First-principles data

formula & space group & method & volume [Å³ per atom] \\
\hline
Ca$_{2}$RbO$_{6}$At & R$\bar{3}$ & hybrid DFT (HSE06) & 17 \\